Crystal  Case  Functional  Remark  Result
bare Ru(0001)  reaction [C2F3O2]* + Ru(tmm)(CO)3 → [C2F3O2]Ru(tmm)(CO)2* + CO (Ru(tmm)(CO)3 = tricarbonyl(trimethylenemethane)ruthenium) at a full inhibitor layer of CF3COOH (bound by CF3COOH → C2O2F3* + ½ H2; 6.3 per nm²), 1.57 nm² cell  optB88-vdW//r2SCAN+rVV10  not checked against measurements  reaction energy (from the separated reactants to the adsorbed products) 2.05 eV; reaction energy (from the separated reactants to the separated products) 2.23 eV
O* + NH* → N* + OH* on Mo(111)  -  r2SCAN+rVV10//rev-vdW-DF2  not checked against measurements  reaction energy (each species adsorbed separately) 0.23 eV
Al(C2H5)F2(ads) → AlF2(ads) + C2H5(ads) on Al3Ta(110) with Al termination  -  optB88-vdW//rev-vdW-DF2  this method puts whole depositions too far uphill  reaction energy (each species adsorbed separately) 0.82 eV
dissociation of adsorbed CH2OH into adsorbed CHOH and H on Co(0001)  -  r2SCAN+rVV10//rev-vdW-DF2  not checked against measurements  reaction energy (each species adsorbed separately) -0.02 eV
H-terminated Si(111) (one H per surface Si atom)  etch step (*Si)SiHCl2 → *SiCl + SiHCl(g) (SiHCl leaving), 1.15 nm² cell  HSE06-D3(BJ)//r2SCAN+rVV10  r2SCAN+rVV10 missed its lab check on desorption  reaction energy (to the separated products) 2.65 eV
amorphous Al2O3 with 7.2 OH/nm²  reaction OH* + PhCOOH → C7H5O2* + H2O (PhCOOH = benzoic acid), 1.11 nm² cell  rev-vdW-DF2//r2SCAN+rVV10  not checked against measurements; one patch of a glass that a learned potential made; the slab has a lower form  reaction energy (from the separated reactants to the adsorbed products) -1.07 eV
dissociation of adsorbed CHC(O)CHC(C)O into adsorbed CC(O)CHC(C)O and H on Rh(211)  -  optB88-vdW//rev-vdW-DF2  not checked against measurements  reaction energy (each species adsorbed separately) -0.49 eV
surface reaction H2* → 2 H* over the Si-terminated (111) plane of CoSi2  -  optB88-vdW//rev-vdW-DF2  not checked against measurements  reaction energy (each species adsorbed separately) -0.55 eV
hydrogenated amorphous silicon nitride (SiN:H) with 20% H (modelled as Si44N62H26)  reaction Si-H + HBr → Si-Br + H2 of one molecule with one Si-H bond, at one 1.47 Å bond picked for a low transition state, with the attacked Si bonded to 1 H and 3 N, and the leaving H to 1 Si  r2SCAN on r2SCAN+rVV10 geometries  the same calculation in r2SCAN+rVV10 missed its lab check on reaction energies; the glass is a bond-switching model; the molecule splits at another bond first  reaction energy (from the free gas and the empty glass, with the by-product removed to the gas, negative if favourable) 0.24 eV
amorphous SiO2 with 4.1 OH/nm²  reaction [C4H12NSi]* + Ru(dmbd)(CO)3 → [C4H12NSi]Ru(dmbd)(CO)2* + CO (Ru(dmbd)(CO)3 = tricarbonyl(2,3-dimethylbutadiene)ruthenium) at a full inhibitor layer of bis(dimethylamino)dimethylsilane (bound by SiMe2(NMe2)2 + H* → SiC4H12N* + C2H7N; 2.1 per nm²), 1.45 nm² cell  HSE06-D3(BJ)//r2SCAN+rVV10  not checked against measurements; one patch of a glass that a learned potential made; the slab has a lower form  reaction energy (from the separated reactants to the adsorbed products) 0.52 eV; reaction energy (from the separated reactants to the separated products) 0.72 eV
β-Si3N4(0001) with 6.0 NH2 and 6.0 NH per nm²  reaction N-MoCl4* + NH3 → N-MoCl3(NH2)* + HCl (co-reactant's ligand exchange; following N-H* + MoCl5 → N-MoCl4* + HCl; the grafted Mo is bonded to one N of the surface; one surface proton has also moved), 1.50 nm² cell  HSE06-D3(BJ)//r2SCAN+rVV10  not checked against measurements; other bonds change too  reaction energy (from the separated reactants to the separated products) 0.71 eV; reaction energy (from the separated reactants to the adsorbed products, before desorption) -0.03 eV; desorption energy of the gaseous product 0.75 eV
CHNH2(ads) → NH2(ads) + CH(ads) on RuAl(100) with Al termination  -  RPBE//rev-vdW-DF2  not checked against measurements  reaction energy (each species adsorbed separately) -0.89 eV